Computed values

Calculations on a substitutional Sb impurity neighboring a substitutional Al impurity in Ge (using measured cell parameters, net charge 0) with r2SCAN meta-GGA (remark: such values missed their lab check; one k-point can split like atoms by about 0.3 eV) yield an average change in germanium 2p binding energy from its perfect-crystal value for 3 atoms 3.1 Å from the defect center (initial-state approximation) of -0.48 eV, an average change in germanium 2p binding energy from its perfect-crystal value for 3 atoms 3.3 Å from the defect center (initial-state approximation) of 0.20 eV, an average change in germanium 2p binding energy from its perfect-crystal value for 5 atoms 4.2 Å from the defect center (initial-state approximation) of -0.04 eV and an average change in germanium 2p binding energy from its perfect-crystal value for 3 atoms 5.0 Å from the defect center (initial-state approximation) of -0.08 eV.
With r2SCAN meta-GGA, we obtain for a Si-on-Ge substitution neighboring a F-on-O substitution in hexagonal GeO₂ (q = +1) (remark: such values missed their lab check) an initial-state chemical shift of the germanium 2p binding energy for one atom 2.2 Å from the centre of the defect, referenced to the perfect lattice of 1.33 eV, an initial-state chemical shift of the oxygen 1s binding energy for one atom 2.3 Å from the centre of the defect, referenced to the perfect lattice of 0.88 eV, an initial-state chemical shift of the oxygen 1s binding energy for one atom 2.4 Å from the centre of the defect, referenced to the perfect lattice of 1.00 eV, an initial-state ΔEB(O 1s), defective minus perfect crystal, for a single atom 2.6 Å from the defect centre (lower signed value of 2 site types there) of 0.19 eV, an O 1s BE shift vs. defect-free bulk in the initial-state approximation (single atom 2.6 Å from the defect centre, higher-valued of 2 environments at this distance) of 0.84 eV and an initial-state chemical shift of the oxygen 1s binding energy for one atom 3.3 Å from the centre of the defect, referenced to the perfect lattice of 0.20 eV.